1. Mg<sub>3</sub>In<sub>2</sub>Sn<sub>3</sub> (P-1), bismuth incorporated on the tin sublattice (next to 4 In, 6 Mg and 2 Sn), 1 in 12: PET-OMAD-S (machine-learned potential) substitution energy E<sub>sub</sub> 0.01 eV
2. NaMg2AlS4 (I-42m), Si substituting for Al, 1 in 8: r2SCAN substitution energy E<sub>sub</sub> 3.57 eV
3. IrNi<sub>3</sub>Ge<sub>2</sub> (Pmc2<sub>1</sub>), silicon incorporated on the germanium sublattice (next to 4 Ir and 5 Ni), 1 in 8: r2SCAN substitution energy E<sub>sub</sub> -1.01 eV
4. ordered TaAs<sub>0.4</sub>P<sub>0.6</sub> (P-6m2), germanium incorporated on the arsenic sublattice, 1 in 6: PBEsol substitution energy E<sub>sub</sub> 1.17 eV
5. InGa<sub>2</sub>Sb<sub>3</sub> (C2), mercury incorporated on the indium sublattice, 1 in 6: r2SCAN (remark: doubtful: it includes the strain energy of another functional's geometry) substitution energy E<sub>sub</sub> 0.29 eV
6. CaAgGe<sub>2</sub> (Pnma), yttrium incorporated on the calcium sublattice, 1 in 8: r2SCAN substitution energy E<sub>sub</sub> -0.37 eV
7. CaRh<sub>2</sub>Ge<sub>2</sub> (I4/mmm), sodium incorporated on the calcium sublattice, 1 in 5: PET-OMAD-S (machine-learned potential) substitution energy E<sub>sub</sub> 1.57 eV
8. In<sub>2</sub>TiF<sub>6</sub> (C2/m), oxygen incorporated on the fluorine sublattice (site 1 of 2), 1 in 18: HSE06 (remark: doubtful: it includes the strain energy of another functional's geometry) substitution energy E<sub>sub</sub> 1.68 eV